LAK predicts that Sr3Hf2S7 in I4/mmm (on the lattice of Ba3Hf2S7) has an average electron effective mass of 0.30 m0.
TASK gives ScBN2 in R3m an average electron effective mass of 1.36 m0.